Computed values

1. Ga-Zn-O in the amorphous phase (Ga:Zn at. ratio 2:1), O atom (of a hydroxyl; neighbours Zn at 1.98 Å (which has 4 O), Ga at 2.03 Å (5 O); H at 0.968 Å; 0.97 Å from the defect) at interstitial H (charge +1; as a hydroxyl; nearest metals Zn at 2.3 Å, Ga at 2.4 Å, Zn at 2.8 Å, Ga at 3.0 Å and Ga at 3.1 Å), 1 eV smearing, energy calibration from the experimental ZnO peak position: r2SCAN with a full core hole (remark: such values missed their lab check; a learned potential made the glass) O K-edge XANES onset energy at σ = 0.25 Mb 533.38 eV, intensity-weighted mean energy of the O K-edge absorption (528–548 eV) 539.58 eV, oxygen K-edge absorption peak energy (1st of 3 peaks) 535.5 eV, photon energy of O K-edge absorption peak 2 of 3 540.1 eV, energy of the 3rd of 3 absorption maxima at the oxygen K edge 545.2 eV
2. B-Nb2O5 (C2/c), Ag interstitial: DFT-HSE06 (remark: a lower state may be missing; less sure for a partly filled d or f shell; a charge may not be stable; the host's gap is unsure; this method missed its lab check) E(4+/3+) - E_VBM 0.63 eV, E_CBM - E(4+/3+) 3.45 eV, E(3+/2+) - E_VBM 1.10 eV, E_CBM - E(3+/2+) 2.98 eV, E(2+/+) - E_VBM 1.23 eV, E_CBM - E(2+/+) 2.85 eV
3. low-cristobalite SiO2(101) (single-silanol coverage: 4.9 nm⁻²), band of the umbrella of CH3 bonded to C (mixed with the wag of CH2 bonded to C and O; 2 modes per cell) at the reacting site after the step O-H* + SiMe3(OEt) → O-SiMe2(OEt)* + CH4, in-plane cell area of 1.6 nm²: r2SCAN+rVV10 (remark: the product may have lower forms) fraction of the band's vibrational character from the assigned motion 49 %
4. F-decorated V_O near the interface of SiO2 on Si0.75Ge0.25(001) strained to match Si, d_int = 5.6 Å (in a-SiO2, from interface #1): HISS (remark: one site in one model; shallow levels aren't counted) q(E_F = E_VBM), Si0.75Ge0.25 1 e, lowest-energy charge state with the Fermi level at the Si0.75Ge0.25 CBM 0.00 e